Calculated properties

DFT (LDA) gives Rh1 Y1 (space group P6<sub>3</sub>/mmc) a density of states within about 0.2 eV of the Fermi level of 0.429 states/eV per atom and a mean Fermi velocity of 4.561 10⁵ m/s.
M06-SX gives Al6 Cu1 Ir1 (space group P4/mmm) a density of states within about 0.2 eV of the Fermi level of 0.244 states/eV per atom.
hybrid DFT (HSE06) gives WMoN (space group Imma) a density of states within about 0.2 eV of the Fermi level of 0.385 states/eV per atom.
DFT (LDA) gives ordered Pd<sub>2</sub>Ge<sub>0.5</sub>Si<sub>0.5</sub> (space group P4/mmm) (remark: doubtful) a density of states within about 0.2 eV of the Fermi level of 0.366 states/eV per atom.
OFR2 predicts that Bi1 N3 Nb3 Ta1 (space group Cm) has a density of states within about 0.2 eV of the Fermi level of 0.343 states/eV per atom.
hybrid DFT (HSE06) gives Ru3Zn (space group Pmmm) a density of states within about 0.2 eV of the Fermi level of 0.613 states/eV per atom, a mean Fermi velocity of 5.598 10⁵ m/s, a shear modulus (Hill average) of 131.5 GPa, a Young's modulus (Hill average) of 339.9 GPa, a Poisson's ratio (Hill average) of 0.292 and a longitudinal speed of sound in a polycrystal of 6.252 km/s.
hybrid DFT (HSE06) gives orthorhombic MoB (+1% biaxial strain in the (010) plane, other dimensions held) a density of states within about 0.2 eV of the Fermi level of 0.343 states/eV per atom, a mean Fermi velocity of 7.363 10⁵ m/s, an energy relative to the unstrained cell of 4.815 meV/atom and a mean in-plane stress, positive in tension of 7.574 GPa.
DFT-PBEsol gives C3 Nb3 Zr1 (space group R3m) (at 4.5 GPa) (remark: doubtful: the average over energy may be far from the value at the Fermi level itself, and can even change the other way) a density of states within about 0.2 eV of the Fermi level of 0.587 states/eV per atom.
SG4 gives HfGaSi (space group Imma) a density of states within about 0.2 eV of the Fermi level of 0.583 states/eV per atom.
DFT (r2SCAN) predicts that face-centered cubic Pd (+1.6% uniaxial strain along [111]) has a density of states within about 0.2 eV of the Fermi level of 2.132 states/eV per atom, a mean Fermi velocity of 2.942 10⁵ m/s, a Drude plasma energy (mean over directions) of 7.341 eV, a Drude plasma energy (in the basal plane) of 7.488 eV, a Drude plasma energy (along c) of 7.037 eV and a resistivity times mean free path, ρλ (mean over directions) of 4.470 10⁻¹⁶ Ω m². In the lab, unstrained Pd (Fm-3m) shows a plasma energy of 5.5 eV and a plasma energy of 6.5 eV (crystalline, Drude fit).
hybrid DFT (HSE06) gives LaCu2Ag3 (space group P6/mmm) a density of states within about 0.2 eV of the Fermi level of 0.604 states/eV per atom.
hybrid DFT (HSE06) gives Pt2 Ta5 Ti1 (space group P-4m2) a density of states within about 0.2 eV of the Fermi level of 0.567 states/eV per atom.